First-principles data

revPBE+D3(BJ) predicts that the ordered GaAs0.5Sb0.5 (11-20) surface [P3m1, #156] (film 4.2 angstroms in thickness) (remark: doubtful: it includes the strain energy of another functional's geometry) has an E_surf of 0.63 J/m^2. HSEsol predicts that the ordered In0.5Al0.5As (11-20) surface [P3m1, #156] (film 8.3 angstroms in thickness) has a calculated energy gap of 2.11 eV. HSE06 hybrid DFT gives a neutral Sb-on-Al antisite (Sb_Al) (next to 1 As and 3 Sb) in ordered AlAs0.5Sb0.5 [P3m1, #156] (supercell of 36 atoms) a net spin magnetisation per cell of 0.000 μ_B and a largest atomic spin magnetic moment of 0.000 μ_B. DFT-LDA gives a sheet of α-SnO [P4/nmm] (2 layers) a calculated minimum vertical band gap of 2.097 eV. Experimentally, bulk SnO (P4/nmm) has a smallest direct gap of 2.27 eV. r2SCAN meta-GGA gives the (010) surface of W3Re [Immm] (8.9 Å film) a calculated energy gap of 0.00 eV. Experimentally, bulk W3Re (A15, Pm-3n) has a band gap of 0 eV (a metal, no gap). DFT (PBEsol) gives Lu2 O3 [R-3c, #167] a harmonic average of the effective mass of holes over crystal directions of 1.386 m0 and a max. Γ phonon freq. (computed cell) of 602.8 cm^-1. DFT-LDA predicts that a (0001) surface slab of Sb (thickness: approx. 7 Å) (remark: doubtful) has a density of states within about 0.2 eV of the Fermi energy of 0.090 states/eV per atom. r2SCAN meta-GGA gives Pt1 S6 Se2 Sn3 [R-3m, #166] (remark: doubtful: it includes the strain energy of another functional's geometry) a Sn3PtS8–Sn3PtSe8 mixing energy (R-3m endmembers as reference) of 12.19 meV/atom. HSE06 hybrid DFT gives Br1 Sb1 Sn2 [P-6m2, #187] a calculated energy gap of 0.00 eV. optB88-vdW gives the (0001) surface of hcp Cu [P63/mmc] (6.2 Å film) an E_surf of 1.49 J/m^2. In the lab, Cu (Fm-3m) shows a mean surface energy of 1.67 J/m² (near melting point). r2SCAN meta-GGA gives the ordered Si0.5Ge0.5 (0001) surface [P-6m2, #187] (H-terminated 6.5 Å slab) a film thickness t between the outermost non-hydrogen atom centers of 3.922 Å and a smallest separation between two non-hydrogen atoms of 2.362 Å. PBE+D3(BJ) predicts that S1 Sb2 Se1 Te1 [R3m, #160] has an a-axis length of 4.061 Å and a c of 28.33 Å. MACE-MPA-0 (machine-learned potential) gives Br1 Cl5 Rb2 Tl2 [I4mm, #107] a max. Γ phonon freq. (computed cell) of 235.7 cm^-1. DFT (PBE) predicts that ordered Hf0.25Ti0.75O2 [I-42m, #121] has a density of 5.960 g/cm3, a mean nearest-neighbor separation of 1.906 Å, an a-axis length of 4.879 Å, a c of 10.54 Å, a mean interatomic distance between hafnium and its 4 nearest neighbouring atoms of 2.067 Å and a mean interatomic distance between titanium and its 4 nearest neighbouring atoms of 1.903 Å. DFT (PBE) gives the Mo2 Nb2 W1 (010) surface [Fmm2, #42] (film 9.1 angstroms in thickness) a work function φ of 4.52 eV. revPBE gives the As2 Nb1 (100) surface [C2/m, #12] (film 8.1 angstroms in thickness) a work function φ of 4.30 eV.